{"formula": "Li2Cd2W2O9", "sg": "P-3c1, No. 165", "xc": "r2SCAN", "net magnetic moment μ [μB/atom]": 0.00}
{"formula": "LiZrP8", "sg": "P-1, No. 2", "xc": "PBEsol", "net magnetic moment μ [μB/atom]": 0.00}
{"formula": "YB2C2", "sg": "Pbam, No. 55", "xc": "r2SCAN", "net magnetic moment μ [μB/atom]": 0.00}
{"formula": "half-Heusler LiZnAs", "sg": "F-43m", "xc": "r2SCAN", "net magnetic moment μ [μB/atom]": 0.00}
{"formula": "Li2ZrP2", "sg": "P-3m1, No. 164", "xc": "r2SCAN+rVV10", "net magnetic moment μ [μB/atom]": 0.00}
{"formula": "lithium metaphosphate", "sg": "P6_4, No. 172", "xc": "r2SCAN+rVV10", "net magnetic moment μ [μB/atom]": 0.00}
{"formula": "LaBeO(BO3)", "sg": "P2_1/c, No. 14", "xc": "r2SCAN", "net magnetic moment μ [μB/atom]": 0.00}
{"formula": "lithium aluminum molybdate", "sg": "P-3m1, No. 164", "xc": "r2SCAN", "net magnetic moment μ [μB/atom]": 0.00}
{"formula": "AlICl4", "sg": "C2/c, No. 15", "xc": "r2SCAN+D4", "net magnetic moment μ [μB/atom]": 0.00}
{"formula": "TlCaSbTe3", "sg": "C2/m", "xc": "rev-vdW-DF2", "net magnetic moment μ [μB/atom]": 0.00}
{"formula": "potassium metagermanate", "sg": "Cmc2_1, No. 36", "xc": "r2SCAN+rVV10", "net magnetic moment μ [μB/atom]": 0.00}
{"formula": "potassium tetrasilicate", "sg": "P-3, No. 147", "xc": "r2SCAN", "net magnetic moment μ [μB/atom]": 0.00}